Computed values

| compound | symmetry | theory | remark | excess enthalpy over a mechanical mixture of R3m InGa4Sb5 and R3m InAl4Sb5 [meV per atom] |
|---|---|---|---|---|
| InAl3GaSb5 | Pm | r2SCAN | doubtful: it includes the strain energy of another functional's geometry | 1.200 |